Computed values

With HSE06 on r2SCAN geometries, we obtain for an O atom (bonded to 2 In and 2 Ga; to 2 In and 1 Ga without the defect; 3.38 Å from the defect) at interstitial H (charge -1; as a hydroxyl; nearest metals Ga at 2.5 Å, In at 2.7 Å, Ga at 2.7 Å, In at 2.9 Å and Ga at 3.1 Å) in amorphous oxide with a metal composition of In:Ga:Zn = 3:1:1 (remark: such values missed their lab check; a learned potential made the glass; it may ionize in a larger cell; metals trap two of the electrons, and in HSE06 such forms are almost never as stable as charge +1; includes a lasting rearrangement of the glass; the sign means little, as η is near 1) a nuclear quadrupole coupling constant C_Q of ¹⁷O of 3.29 MHz.
Calculations on an O atom (bonded to 1 Ga and 2 Zn; 3.68 Å from the defect) at interstitial H (charge +1; as a hydroxyl; nearest metals Zn at 2.4 Å, Ga at 2.4 Å, Zn at 2.4 Å, Ga at 2.6 Å and Zn at 3.0 Å) in amorphous oxide of Ga and Zn in the atomic ratio 1:1 with HSE06 on r2SCAN geometries (remark: such values missed their lab check; a learned potential made the glass) yield a nuclear quadrupole coupling constant C_Q of ¹⁷O of 5.56 MHz.